Within r²SCAN+rVV10, ScAuTe2 (Amm2, No. 38) is found to have a bulk modulus K of 68 GPa.
Within r²SCAN, BaPd2O3 (I41/amd) is found to have a bulk modulus K of 108 GPa.